We ran r2SCAN meta-GGA on wurtzite-structure GaN with 4.17% of its cation sites occupied by Dy (fully relaxed, single Ga46Dy2N48 SQS, single domain) (remark: not checked against measurements) and found that its piezoelectric tensor component e33 is 0.82 C m⁻², its piezoelectric tensor component e31 is -0.43 C m⁻², its piezoelectric tensor component e15 is -0.29 C m⁻² and its substrate-clamped piezoelectric coefficient (e31,f) is -0.65 C m⁻².
When N incorporated on the O sublattice paired with N incorporated on the O sublattice in monoclinic zirconium oxide (P2_1/c) (charge +3, at a 3-fold site of O, C1 symmetry, atom: the other of the defect's two N, with 1 N and 3 Zr as neighbours) is calculated with r2SCAN meta-GGA, the highest single-atom vibrational wavenumber with all other atoms frozen is 1348 cm^-1, the Einstein-oscillator wavenumber ν̃_E for one atom vibrating along its second-stiffest axis in an otherwise rigid lattice is 427 cm^-1 and the lowest principal Einstein frequency of the atom with the rest of the lattice held fixed is 306 cm^-1.
When amorphous Pd80Si20 with one Pd atom replaced by Cu (unweighted average over sites) is calculated with PBEsol on r2SCAN geometries (remark: not checked against measurements; a learned potential made the glass; some hops differ from the host atom's; sites were chosen for an easy hop of the host's atom), the impurity–vacancy binding energy with a neighboring V_Pd (positive values mean attraction) is -0.08 eV.
We ran DFT (PBEsol) on wurtzite-structure ZnS with 8.33% of its cation sites occupied by Mg (σ = 0, single SQS configuration, Zn44Mg4S48) (remark: not checked against measurements) and found that its longitudinal sound velocity v33^D is 5.96 km s⁻¹.
When an O atom (in Cl2MoO2; bonded to Mo, and to Si of the surface) of reacted MoO2Cl2 (inserted into a surface Si-Si bond) on Si(100)-(2×1), with one OH and one H on each dimer, and every OH on the same side of the row (coverage 0.85 per nm²) is calculated with HSE06 ΔSCF on r2SCAN+rVV10 geometries (remark: not checked against measurements; other products may be lower; less sure, as electrons probably drifted into a level that the hole pulls down), the O 1s CLS vs. Mo-bonded O in gas-phase MoO2Cl2 is -2.66 eV.
We ran BEEF-vdW on rescaled rev-vdW-DF2 geometries on Br in place of one Mo atom 2.4 Å below the Si-terminated Mo3Si(110) surface (remark: the same calculation in rev-vdW-DF2 missed its lab check on pure metals; metastable, as a structure with a displaced host atom lies over 1 eV lower) and found that its incorporation energy of Br in place of Mo (Br supplied by gaseous HBr minus ½ H2, displaced atom going to crystalline Mo) is 5.04 eV and its E_seg (vs. equivalent site 4.1 Å deep, negative when this site is preferred) is 0.09 eV.
When polar orthorhombic (Pca21) Hf0.5Zr0.5O2 with Be on 3.12% of the cation sites and compensating vacancies on 1.56% of the O sites ((001)-oriented film, ε = -2% (biaxial), one Zr16Hf15BeO63 special quasirandom structure, monodomain, x1 along the long cell axis, x3 along P referenced to fluorite) is calculated with r2SCAN+rVV10 (remark: not checked against measurements), the C11 is 424 GPa, the C22 is 386 GPa, the C33 is 401 GPa, the C23 is 137 GPa, the C13 is 127 GPa and the C12 is 183 GPa.
We ran optB88-vdW//r2SCAN+rVV10 on (dimethylamino)trimethylsilane adsorbed on OH-terminated amorphous SiO2 (4.1 OH nm⁻²) (lateral cell area: 1.45 nm²) (remark: not checked against measurements; one patch of a glass that a learned potential made; the slab has a lower form) and found that its adsorption energy for molecular (undissociated) adsorption, negative if favourable is -1.30 eV.
We ran ωB97M-V/SMD//B3LYP-D4 with no outer waters on the aqueous conversion of [Ti(C6H5O7)(OH)3]²⁻ (distorted octahedral, singlet, ligand bound by 1 alcohol O and 2 carboxyl O, protonated at carboxyl O) to [Ti(C6H4O7)(OH)2(H2O)]²⁻ (octahedral, singlet, ligand bound by 1 alcohol O and 2 carboxyl O) (balanced by liquid water; ligand, in any protonation state: citrate) (remark: not checked against measurements) and found that its ΔG° at 25 °C is 19.3 kJ/mol.
We ran CCSD(T)//ωB97X-D3(BJ) on the gas-phase dissociative ionization e⁻ + MeC≡CMe → CH3CC + CH3⁺ + 2 e⁻ (parent molecule: 2-butyne) and found that its thermochemical threshold Eth(0 K) is 15.16 eV.
We ran r2SCAN+rVV10 on P42/nmc tetragonal Hf0.5Zr0.5O2, Gd on 18.8% of cation sites, compensating O vacancies on 4.69% of O sites (σ = 0, single SQS configuration, Hf13Zr13Gd6O61) (remark: the tetragonal cell is distorted, and is tetragonal only on average; nearer to cubic than to tetragonal) and found that its ⟨Z*⟩ of Gd is 4.03 e, its ⟨Z*⟩ of Hf is 5.25 e, its ⟨Z*⟩ of Zr is 5.34 e and its ⟨Z*⟩ of O is -2.65 e.
When 2H-WSe2:P (P63/mmc, [P] = 5.0×10²⁰ cm⁻³, 1.56% of Se sites) (layered crystal in bulk form, neutral dopant superlattice, r2SCAN+rVV10 cell parameters of the undoped host, SOC excluded) is calculated with r2SCAN on r2SCAN+rVV10 geometries (remark: not checked against measurements), the E_VBM − EF (pristine host, rigid bands, equal hole concentration) is 0.258 eV and the Fermi-level DOS of the undoped crystal in the rigid-band approximation (RBA) at the same hole density p is 4.2e+21 per eV per cm³.
When the monocation [Pt(C3H4N2)(OH)(H2O)2]⁺ in water solution (square planar, singlet, ligand bound by 1 ring N, protonated at ring N; ligand, in any protonation state: pyrazole) is calculated with ωB97M-V/SMD//B3LYP-D4 with no outer waters, the Wiberg index of the bond between platinum and the ligand's endocyclic nitrogen is 0.51, the Wiberg index W_Pt–OH is 0.56, the lowest Wiberg index between platinum and an aqua ligand is 0.28 and the maximum Pt–OH₂ Wiberg bond index is 0.29.
We ran r2SCAN+rVV10 on wurtzite AlN with Sc on 33.3% of the cation sites ((0001) film at +3% biaxial strain, one quasi-random Al32Sc16N48 cell) and found that its mean Born effective charge of Al, ⊥ c is 2.65 e, its mean Born dynamical charge of Al along [0001] or [001] (c axis) is 2.87 e, its mean Born effective charge of Sc, ⊥ c is 2.98 e, its mean Born dynamical charge of Sc along [0001] or [001] (c axis) is 3.38 e, its mean Born effective charge of N, ⊥ c is -2.76 e and its mean Born dynamical charge of N along [0001] or [001] (c axis) is -3.04 e.
When Co_i migration in W (wolfram) (Pm-3n) is calculated with optB86b-vdW on r2SCAN geometries (remark: the same calculation in r2SCAN missed its lab check), the highest saddle-point energy relative to the substitutional solute is 4.51 eV.
We ran r2SCAN meta-GGA on an O atom (bonded to 3 In and 1 Ga; 2.65 Å from the defect) at interstitial H (charge +1; as a hydroxyl; nearest metals In at 2.7 Å, Ga at 2.7 Å, In at 2.8 Å, In at 2.8 Å and Ga at 3.2 Å) in a-InGaZnO (In:Ga:Zn = 4:2:3) (remark: not checked against measurements; a learned potential made the glass; without the cell's charged background, about 0.2 eV higher per unit of positive charge; with the core hole its sign may differ) and found that its initial-state O 1s core-level shift (CLS) from the mean O binding energy in the defect-free film is 0.46 eV and its ΔEB(O 1s, initial state) with respect to the same site in the defect-free cell is 0.04 eV.
When the saddle point for the gas-phase NbI5 + Si2H6 → NbHI4 + SiH3SiH2I ligand-exchange reaction (on the singlet potential energy surface) is calculated with ωB97X-D3(BJ), the imaginary frequency ν‡ (absolute value) is 142 cm^-1, the Nb···Si separation in the additional bonding contact between the reactants is 3.33 Å, the Nb-Si Mayer bond order (extra bond between the reactants) is 0.22 and the net Hirshfeld charge on the first reactant moiety is 0.08 e.
When Mg incorporated on the Ni sublattice in NiAl (nickel monoaluminide) (Pm-3m) (chemical potentials bounded by the elemental phases or spontaneous vacancy formation, competing compounds not considered) is calculated with r2SCAN meta-GGA (remark: not checked against measurements), the heat of solution of bulk magnesium at the Ni-rich limit is 2.13 eV and the heat of solution of bulk magnesium at the Al-rich limit is 1.07 eV.
When O incorporated on the P sublattice in 3C-gallium monophosphide (charge 0, spin 1/2, about C3v symmetry, nucleus: Ga with 4 P at 2.36 Å, 3.87 Å from the atom with the most spin, mean of 3 alike) is calculated with r2SCAN on HSE06 geometries, the ∫(ρ↑ − ρ↓) dV over the atom's Voronoi cell is 0.022 electrons.
We ran CCSD(T)//ωB97X-D3(BJ) on the gas-phase dissociative electron attachment e⁻ + SnO(OH) → Sn(OH)⁻ + O (remark: not checked against measurements) and found that its thermochemical threshold Eth(0 K) is 2.63 eV.
We ran DFT-LDA on h-BN-like AlN with 33.3% In substitution on the cation sublattice, layers constrained to be planar (εxx = εyy = -3% referred to the wurtzite phase's (0001) plane, one SQS realization, Al32In16N48) (remark: the same calculation in HSE06 missed its lab check) and found that its calculated electronic band gap (counting any defect levels) is 1.24 eV.
We ran harmonic transition-state theory on rev-vdW-DF2 on the surface reaction CH2CHCHCCH2_ads → CH2CCHCCH2_ads + H_ads on NiSi(010) terminated by both Ni and Si atoms (axis convention b < a < c) (remark: this method missed its lab check on barriers; only an estimate, as no saddle converged) and found that its log10 of the rate constant of the forward reaction in s⁻¹ at 200 °C is 3.7, its log10 of the rate constant of the forward reaction in s⁻¹ at 300 °C is 5.4, its log10 of the rate constant of the forward reaction in s⁻¹ at 400 °C is 6.5, its log10 of the reverse rate constant in s⁻¹ at 300 °C, per site at unit coverages is 4.8 and its log10 of the reactive sticking coefficient at 300 °C is 0.0.
When the elementary step CH2C(CH)CH2* → CH2C(CH)CH* + H* on the Ru/Si-terminated (110) surface of RuSi in the CsCl structure type is calculated with optB88-vdW//rev-vdW-DF2 (remark: the same calculation in rev-vdW-DF2 missed its lab check), the activation energy (Ea) relative to the adsorbed reactant state is 0.91 eV.
We ran DFT (PBEsol) on wurtzite GaN with Sc on 50% of the cation sites ((0001) film at -2% biaxial strain, one quasi-random Ga24Sc24N48 cell) (remark: the same calculation in r2SCAN+rVV10 missed its lab check) and found that its electronic dielectric constant in the basal plane is 6.32 and its electronic dielectric constant along [0001] is 6.59.
When the surface reaction SiI3OC(CH3)(CHC(CH3)(O))(ads) → acac(ads) + SiI3(ads) on CoSi2(111) with Si termination (acac: acetylacetonate) is calculated with RPBE//rev-vdW-DF2 (remark: only an estimate, as no saddle converged), the TS energy vs. gas-phase reactant is 1.55 eV.
When a 0°-aligned PtS2 bilayer with AbC-BcA stacking order (stacking sequence read from the bottom up, capital letters denote anions) is calculated with rev-vdW-DF2 (remark: not checked against measurements), the energy of the valence band top measured from the vacuum level above is -6.135 eV and the conduction band minimum relative to the top vacuum level is -4.969 eV.
When CH3CHO on Al/Rh-terminated RhAl(110) is calculated with rev-vdW-DF2 (remark: this method missed its lab check), the E_ads (negative if bound) is -1.04 eV and the formation energy E_f with respect to gaseous CH4, H2O and H2 is 1.51 eV.
We ran one-shot HSE06 on r2SCAN+rVV10 orbitals and geometries on an unsupported 6-cation-layer HfO2 (100) slab cleaved from the antipolar Pbca phase (reference cell for hkl: 10.0 × 5.2 × 5.0 Å, adsorbate loading per face: 2 NH3 per 26 Å²) (remark: not checked against measurements; sensitive to the arrangement of H; the k-mesh can miss a band edge) and found that its energy from the valence band maximum to the vacuum level (average of both surfaces) is 5.53 eV.
When the gas-phase ion-pair formation e⁻ + WCl5(SMe2) → WCl4(SMe2)⁺ + Cl⁻ + e⁻ is calculated with ωB97M-V//ωB97X-D3(BJ) (remark: not checked against measurements), the thermochemical threshold Eth(0 K) is 6.57 eV.
We ran LAK + Boltzmann transport with a constant relaxation time on Sn3 Sr1 (R-3m) (after r2SCAN structural relaxation) (remark: the same calculation in r2SCAN missed its lab check on Hall coefficients for a constant mean free path) and found that its weak-field ordinary Hall coefficient at 295 K with the magnetic field along the a axis is 9.00 ×10⁻¹⁰ m³/C, its low-field ordinary Hall coefficient RH at 295 K for B ∥ c is 5.57 ×10⁻¹⁰ m³/C and its orientation-averaged normal Hall coefficient at 295 K (low field, negative for n-type conduction) is 7.86 ×10⁻¹⁰ m³/C.
We ran HSE06 on r2SCAN geometries on a Zn atom (bonded to 4 O; 3.75 Å from the defect) at interstitial H (charge -1; as a hydroxyl; nearest metals Zn at 2.2 Å, Zn at 2.4 Å, In at 2.8 Å, Ga at 2.9 Å and Zn at 3.1 Å) in amorphous InGaZnO4 (remark: such values missed their lab check; a learned potential made the glass; metals trap two of the electrons, and in HSE06 such forms are almost never as stable as charge +1; includes a lasting rearrangement of the glass) and found that its ⁶⁷Zn C_Q is 23.4 MHz.
We ran B2GP-PLYP-D3(BJ)//ωB97X-D3(BJ) on the gas-phase dissociative ionization e⁻ + InMe2(nPr) → InMe2 + nPr⁺ (rearranged) + 2 e⁻ (remark: not checked against measurements) and found that its thermochemical threshold Eth(0 K) is 9.68 eV.